Computed values

When RuNi2Cu (11-20) (P-6m2) (3.8 Å film) is calculated with HSE06, the net magnetic moment is 0.87 μB per atom.
When NaLiTiCrSe4 (P2/m) is calculated with r2SCAN, the net magnetic moment is 0.50 μB per atom.
When Mn4GeS8 (001) (F-43m) (4.6 Å film) is calculated with r²SCAN+rVV10, the net magnetic moment is 1.23 μB per atom.
When VMnFeCo (F-43m) is calculated with r2SCAN (remark: doubtful), the net magnetic moment is 1.24 μB per atom.
When the (100) surface of MnNiCu2 (I4/mmm) (3.5 Å film) is calculated with LDA, the net magnetic moment is 1.16 μB per atom.
We ran r2SCAN on the (010) surface of La3Mn2N5 (Immm) (5.6 Å film) (remark: not the ground state) and found that its net magnetic moment is 0.55 μB per atom.
When Ta2MnFe (110) (P4/mmm) (4.3 Å film) is calculated with PBEsol, the net magnetic moment is 0.00 μB per atom.
When MnRh6Al5 (010) (Cmmm) (12.6 Å film) is calculated with r2SCAN, the net magnetic moment is 0.40 μB per atom.
When the (001) surface of USb (Fm-3m) (15.2 Å film) is calculated with r2SCAN, the net magnetic moment is 1.47 μB per atom.
We ran HSE06 on Rb2NiBr5 (I4mm) and found that its net magnetic moment is 0.12 μB per atom.
We ran HISS on Mn2CoZn (110) (P4mm) (6.0 Å film) (remark: doubtful: the run may have ended in a false, metastable or unconverged electronic or spin state) and found that its net magnetic moment is 2.25 μB per atom.
When the (010) surface of Pd3NiZn2 (Cmmm) (12.7 Å film) is calculated with PBEsol, the net magnetic moment is 0.07 μB per atom.